According to PET-MAD-S 1.6 (machine-learned potential), BeCu₂ZrS₄ in C2 has an average volume per atom of 18.4 Å^3/atom.

According to GGA-PBEsol, Mo₆Co₇ μ phase has a magnetic moment per atom of 0.14 μB/atom.

According to vdW-DF2, In₅AsSb₄ in R3̄m (at 6 GPa) has a N(E) within ~0.2 eV of EF of 0.598 states/eV per atom.

At the PBEsol+DMFT level, Fe₆In₂SnPb₃ in Imm2 (at 3 GPa) (remark: not the ground state) shows a largest lasting magnetic moment of any d shell in the paramagnetic regime of 1.833 μ_B, a max. d-shell μ_inst of 2.335 μ_B and a mass enhancement factor of 4.901.

At the HSE06 level, InGa₂AlP₄ in P4̄2m shows a theoretical bandgap energy of 2.29 eV.

According to HSE06, ZnHfO3 in Pnma has a theoretical min. direct gap of 4.730 eV and a median optical excitation energy of 10.27 eV.

At the GGA-PBEsol level, CaCo₂As₂ in I4/mmm (in the YCo₂As₂ lattice) shows an average nearest-neighbor distance of 2.444 Å and an average distance from the Ca site to its 16 nearest neighbors of 3.116 Å.

According to r²SCAN+SOC, Rh2Cu3Pt3 in C222 has a formation energy from the elements of -0.05 eV/atom.